Calculated properties

| formula | space group | case | method | remark | ΔE vs. R-3m order [meV per atom] |
|---|---|---|---|---|---|
| tetragonal ordered AgCl$_{0.5}$Br$_{0.5}$ | P4/mmm, tetragonal | - | PBE+D3(BJ) | doubtful: it includes the strain energy of another functional's geometry | 4.867 |
| orthorhombic CoNi | Imma, orthorhombic | - | EAM (force field) | - | 30.95 |
| MgAl | Fd-3m | - | PBEsol | doubtful | 11.82 |
| tetragonal LiInTe$_2$ (lithium indium telluride) | P4/mmm, tetragonal | - | r2SCAN | doubtful: it includes the strain energy of another functional's geometry | 69.45 |
| cubic ordered Mg$_{0.5}$Zn$_{0.5}$O | Fd-3m, cubic | - | r2SCAN | doubtful: it includes the strain energy of another functional's geometry | -0.024 |
| orthorhombic CoAl (cobalt aluminide) | Imma, orthorhombic | - | MACE-MPA-0 (machine-learned potential) | - | -6.982 |
| RhCo | Fd-3m | - | r2SCAN | doubtful: it includes the strain energy of another functional's geometry | -3.813 |
| tetragonal LiGaO$_2$ (lithium gallate) | P4/mmm, tetragonal | - | MS2 | doubtful: it includes the strain energy of another functional's geometry | 152.6 |
| cubic ordered Hf$_{0.5}$Zr$_{0.5}$C | Fd-3m, cubic | - | PBE | doubtful: it includes the strain energy of another functional's geometry | -0.009 |
| orthorhombic PtPd | Imma, orthorhombic | - | WC | doubtful: it includes the strain energy of another functional's geometry | 5.259 |
| tetragonal CoCu | P4/mmm, tetragonal | - | MEAM (force field) | - | 58.49 |
| tetragonal ScTaC$_2$ | P4/mmm, tetragonal | - | r2SCAN | doubtful: it includes the strain energy of another functional's geometry | 60.71 |
| rhombohedral CaMg | R-3m, rhombohedral | C2/m order | MACE-MPA-0 (machine-learned potential) | - | 0.004 |